DFT results

At the rev-vdW-DF2 level, the elementary step CH2CH* + * → CH2C* + H* on TaSi2(10-12) with Si termination shows a d_TS(C-H), breaking bond of 1.54 Å, an abs(ν_imag) at the TS, rigid slab of 1004 cm^-1, a net atomic Bader charges summed over the adsorbate in the transition state of -1.49 e and a ZPE correction to the forward barrier of -0.14 eV.
According to rev-vdW-DF2, the reaction acac* + O* → CH3C(O)CHC(CH2)O* + OH* on Mo(321) (acac: acetylacetonate) has a d_TS(C-H), breaking bond of 1.46 Å, a TS H···O distance (bond formation) of 1.19 Å, an abs(ν_imag) at the TS, rigid slab of 1176 cm^-1, a net atomic Bader charges summed over the adsorbate in the transition state of -1.88 e and a ZPE correction to the forward barrier of -0.06 eV.
According to rev-vdW-DF2, the reaction Ni(iPr-amd)2* → Ni(CH3CH(CH2)NC(CH3)NCH(CH3)CH3)(iPr-amd)* + H* on Al/Ni-terminated NiAl(110) precovered with 2.4 CH3 per nm² (1.64 nm² cell, iPr-amd: N,N'-diisopropylacetamidinate) has a d_TS(C-H), breaking bond of 1.53 Å, an abs(ν_imag) at the TS, rigid slab of 964 cm^-1, a net atomic Bader charges summed over the adsorbate in the transition state of -0.70 e and a ZPE correction to the forward barrier of -0.19 eV.
According to rev-vdW-DF2, the dissociation of adsorbed HCHO into adsorbed HCO and H on Ru(0001) has a d_TS(C-H), breaking bond of 1.52 Å, an abs(ν_imag) at the TS, rigid slab of 674 cm^-1, a net atomic Bader charges summed over the adsorbate in the transition state of -0.57 e and a ZPE correction to the forward barrier of -0.15 eV.